ordered Sn0.375Si0.625 (P-4m2, tetragonal)
functional: DFT (LDA)
remark: doubtful: the gap is so narrow that the bands may be inverted
average electron effective mass: 0.27 m_0